## Si(001)/SiO₂ interface, Si dangling bond (backed by three Si, a model of the Pb1 centre) with added S near the interface, z = 0.7 Å into Si, with z = 0 at interface 2
HISS results
remark: one site in one model; the site was built around H, so may be tight; a lower structure may be missing; the passivant also bonds to other atoms; not checked against measurements
passivation reaction energy (negative if exothermic) exchanging atoms with orthorhombic S8 (Fermi level at mid-gap of Si): -0.44 eV
passivation reaction energy (negative if exothermic) from H2S, releasing H2 (Fermi level at mid-gap of Si): 0.06 eV